Computed values

Task: estimate the HSE06+D3 result for SiH3Br (Cmc21) (at 4 gigapascals) (remark: without LO-TO splitting).
Answer: highest optical phonon frequency at Γ 2361 cm-1

Task: estimate the rVV10 result for BeMgSn2P4 (I-42m) (on the lattice of BeMgSn2As4) (remark: without LO-TO splitting).
Answer: highest optical phonon frequency at Γ 409 cm-1

Task: estimate the DFT (LDA) result for SnCl2 (C2/m) (biaxial ε∥ = -1.2%, (100) plane) (remark: without LO-TO splitting).
Answer: highest optical phonon frequency at Γ 238 cm-1

Q: What does r²SCAN+D3(BJ) give for Sn2GeS2Se4 (P3m1) (remark: without LO-TO splitting)?
A: The highest optical phonon frequency at Γ is 337 cm-1.

Task: estimate the DFT-PBEsol result for Hf2W2CN2 (Imm2) (remark: without LO-TO splitting).
Answer: highest optical phonon frequency at Γ 663 cm-1

Task: estimate the DFT (LDA) result for NbGeAs (I4mm) (remark: without LO-TO splitting).
Answer: highest optical phonon frequency at Γ 236 cm-1

Q: What does DFT-r2SCAN give for TiRh2Al (Fm-3m) (remark: without LO-TO splitting)?
A: The highest optical phonon frequency at Γ is 308 cm-1.

Task: estimate the MACE-MPA-0+D3(BJ) (machine-learned potential) result for Cd3ZnS3Te (Pm) (remark: without LO-TO splitting).
Answer: highest optical phonon frequency at Γ 284 cm-1

Task: estimate the MACE-MPA-0 (machine-learned potential) result for TaVSn (Imma) (remark: without LO-TO splitting).
Answer: highest optical phonon frequency at Γ 317 cm-1

Task: estimate the DFT-PBEsol result for Sr3Ag2Mg2P4 (P-3m1) (biaxial ε∥ = -2%, (10-10) plane) (remark: without LO-TO splitting).
Answer: highest optical phonon frequency at Γ 336 cm-1

Task: estimate the HSE12 result for Cu3AsS4 (P-43m) (remark: without LO-TO splitting).
Answer: highest optical phonon frequency at Γ 369 cm-1

Q: What does DFT-PBEsol give for IrIn2 (C2/m) (biaxial ε∥ = +1.5%, (001) plane) (remark: without LO-TO splitting)?
A: The highest optical phonon frequency at Γ is 181 cm-1.

Task: estimate the DFT-r2SCAN result for NbW3 (P4/mmm) (remark: without LO-TO splitting).
Answer: highest optical phonon frequency at Γ 263 cm-1

Task: estimate the BEEF-vdW result for Ag2ZnGeTe4 (I-4) (remark: without LO-TO splitting).
Answer: highest optical phonon frequency at Γ 199 cm-1

Q: What does DFT-PBEsol give for MgZnPbSnSe4 (P2/m) (remark: without LO-TO splitting)?
A: The highest optical phonon frequency at Γ is 216 cm-1.

Task: estimate the DFT-r2SCAN result for In2Ga2AsP3 (P3m1) (at the lattice parameters of In2Al2AsP3) (remark: without LO-TO splitting).
Answer: highest optical phonon frequency at Γ 364 cm-1

Task: estimate the MACE-MPA-0 (machine-learned potential) result for Ca3Ag2Si (P4/mmm) (remark: without LO-TO splitting).
Answer: highest optical phonon frequency at Γ 207 cm-1

Task: estimate the DFT-PBEsol result for Co2RuSi2 (I4/mmm) (remark: without LO-TO splitting).
Answer: highest optical phonon frequency at Γ 531 cm-1

Q: What does rigid-ion Morse (force field) give for Ba4Ge3O10 (I4/mmm) (+1.5% strain along the [110] axis, no transverse cell relaxation) (remark: without LO-TO splitting)?
A: The highest optical phonon frequency at Γ is 710 cm-1.

Q: What does DFT-PBEsol give for SrMg2P2O8 (P-3) (remark: without LO-TO splitting)?
A: The highest optical phonon frequency at Γ is 1168 cm-1.

Task: estimate the DFT-r2SCAN result for GeSi5C2 (Amm2) (remark: without LO-TO splitting).
Answer: highest optical phonon frequency at Γ 634 cm-1

Task: estimate the DFT-r2SCAN result for Ti3GaC (Pm-3m) (remark: without LO-TO splitting).
Answer: highest optical phonon frequency at Γ 704 cm-1

Q: What does DFT-HSE06 give for W2GaC (R3m) (remark: without LO-TO splitting)?
A: The highest optical phonon frequency at Γ is 695 cm-1.

Task: estimate the DFT-r2SCAN result for HfZr2 (P6/mmm) (-0.5% biaxial strain in the (0001) plane) (remark: without LO-TO splitting).
Answer: highest optical phonon frequency at Γ 163 cm-1

Task: estimate the DFT-HSE06 result for Sn4SiGe3 (P3m1) (remark: without LO-TO splitting).
Answer: highest optical phonon frequency at Γ 368 cm-1

Q: What does DFT-r2SCAN give for Nb2W (I4/mmm) (remark: without LO-TO splitting)?
A: The highest optical phonon frequency at Γ is 233 cm-1.

Task: estimate the optPBE-vdW result for SnTe (R-3m) (+1.5% biaxial strain in the (0001) plane, other dimensions held) (remark: without LO-TO splitting).
Answer: highest optical phonon frequency at Γ 156 cm-1

Q: What does DFT-PBEsol give for Y6Ge3Se2S (C2/m) (biaxial ε∥ = -0.75%, (001) plane) (remark: without LO-TO splitting)?
A: The highest optical phonon frequency at Γ is 230 cm-1.

Task: estimate the rVV10 result for Sb2AsS2 (C2/m) (remark: without LO-TO splitting).
Answer: highest optical phonon frequency at Γ 297 cm-1

Task: estimate the DFT-r2SCAN result for tetragonal GeO2 (under +5.4% shear between [001] and [100]) (remark: without LO-TO splitting).
Answer: highest optical phonon frequency at Γ 858 cm-1
As measured, unstrained GeO2 (rutile, P42/mnm) has a highest zone-centre phonon of 870 cm⁻¹ (single crystal, B2g, Raman).

Task: estimate the DFT-PBEsol result for In2Ga2PSb3 (Cm) (remark: without LO-TO splitting).
Answer: highest optical phonon frequency at Γ 328 cm-1

Q: What does PET-OMat-S (machine-learned potential) give for Sn4GeTe5 (I4) (remark: without LO-TO splitting)?
A: The highest optical phonon frequency at Γ is 135 cm-1.